low-density amorphous InGaZnO<sub>4</sub> (4.75 g/cm³), O atom (bonded to 1 In and 2 Ga; 2.99 Å from the defect) at interstitial H (charge -1; as H on metal; nearest metals In at 1.9 Å, In at 1.9 Å, Ga at 3.2 Å, Ga at 3.2 Å and Zn at 3.3 Å)
functional: DFT (r2SCAN)
remark: such values missed their lab check; a learned potential made the glass; usually not the lowest form at this charge; includes a lasting rearrangement of the glass
electric quadrupole coupling constant C_Q of the O-17 nucleus: 5.22 MHz
EFG tensor asymmetry: 0.41